| crystal | symmetry | functional | remark | result | measured |
|---|---|---|---|---|---|
| MoSe2 on MoSi2N4 | - | r2SCAN+rVV10 with HSE06 band edges | this method failed a lab check: barrier for holes | barrier height for holes going from MoSi₂N₄ to MoSe₂ -0.396 eV | - |
| tetragonal K₂HgO₂(001) covered by hexagonal BeO(101̄0) | - | r2SCAN+rVV10 | - | work of separation 0.301 J m-2; shortest distance across the interface 2.91 Å; dipole-induced potential shift at the interface 0.465 eV | - |
| Hg4Al2GeTe5Br8 | I-4 | an estimate of the branch point (r2SCAN+rVV10) | - | branch-point energy relative to the valence band maximum 0.38 eV | - |
| a-HfO₂–Ba₃Au interface | - | DFT (r2SCAN) | a learned potential made the glass; this method failed a lab check: effective work function on HfO₂ | gate electrode EWF 3.25 eV | - |
| Cd₀.₆₈₇₅Zn₀.₃₁₂₅Se/Mg₀.₆₈₇₅Cd₀.₃₁₂₅Se heterojunction, coherently strained to (001)-oriented Zn₀.₃₇₅Cd₀.₆₂₅Se | - | HSE06 with spin–orbit coupling | - | barrier height for electrons going from Cd0.6875Zn0.3125Se to Mg0.6875Cd0.3125Se 0.618 eV; barrier height for holes going from Cd0.6875Zn0.3125Se to Mg0.6875Cd0.3125Se 0.513 eV; calculated energy gap of Cd0.6875Zn0.3125Se 1.57 eV; calculated energy gap of Mg0.6875Cd0.3125Se 2.70 eV | - |
| Fm-3m NaBr(100) on Cmcm TlI(001) | - | r2SCAN+rVV10 with HSE06 band edges | - | barrier height for holes going from NaBr to TlI -1.35 eV; barrier height for electrons going from TlI to NaBr 1.74 eV | - |
| a-Al₀.₆Si₀.₄O₁.₇/GaN interface | - | dielectric-dependent PBE0 | a learned potential made the glass | calculated insulator bandgap E_g 8.14 eV | - |
| Sr5Cd3Sb3F7 | P4/nmm | hybrid DFT (HSE06) | - | valence-band N_v*K* at the HSE06 level 2.8; HSE06 hole effective mass along the lightest direction 0.25 m_0; min[E_VB1(k) − E_VB2(k)] for the top two valence bands near the VBM (HSE06) 0.00 eV; assured hole complexity factor calculated with the HSE06 hybrid functional 2.8; assured DOS mass m_d* for holes from HSE06 0.73 m_0 | - |
| film of Al on GaP(110) | - | r2SCAN with HSE06 band edges | this method failed a lab check: a barrier's change between two contacts on one III–V crystal; this method failed a lab check: a barrier's change between two nitrides or other such compounds on Si or Ge | n-type Schottky barrier 1.31 eV; p-type Schottky barrier 0.920 eV | Al on GaP: Schottky barrier for electrons 1.05 eV (300 K, n-type), Schottky barrier for holes 1.17 eV (interface Fermi level above valence-band maximum) |
| cubic ZnS(110) covered by orthorhombic TiSi(001) | - | r2SCAN+rVV10 | this method failed a lab check: work of separation | work of separation 1.02 J m-2 | - |
| Ge1 Pd8 | I4/mmm, no. 139 | DFT (r2SCAN) | - | bulk elastic modulus 183 GPa | - |
| rock-salt ThSe(100) contact on 6H SiC(101̄0) | - | r2SCAN+rVV10 with HSE06 band edges | this method failed a lab check: a barrier's change between two metals on one substrate | n-type Schottky barrier 1.64 eV; p-type Schottky barrier 1.28 eV | - |